Computed values

Compound & System & Method & Remark & Result \\
\hline
transition state of the gas-phase abstraction Cu(iPr-amd) + O → Cu(CH3CH(CH3)NC(CH2)NCH(CH3)CH3) + OH & triplet path; iPr-amd: N,N'-diisopropylacetamidinate & ωB97X-D3(BJ) & - & modulus of the imaginary frequency ω‡ 2049 cm^-1; Cu–O distance for the extra bond between the two reactants 1.82 angstrom; MBO of the extra Cu–O bond between the two reactants 0.89; q_Hirshfeld (first reactant fragment) 0.43 e; spin density summed over the first reactant's atoms 1.36 \\
Si at the Σ9 (114)[1-10] symmetric tilt grain boundary in bcc W & 1.17 solute atoms per nm² & PBEsol & the same calculation in r2SCAN missed its lab check & impurity segregation energy at its preferred segregation site, relative to its preferred site in bulk tungsten (negative if bound) -1.56 eV \\